Computed values

At the DFT (PBEsol) level, the (100) face of BaAu2GaAl (I-4m2) (4.5 Å slab) shows a density of states within about 0.2 eV of the Fermi level of 0.952 states/eV per atom.

According to HSE03, the (11-20) face of InGaAl3P5 (R3m) (7.8 Å slab) has an electron affinity of 4.01 eV.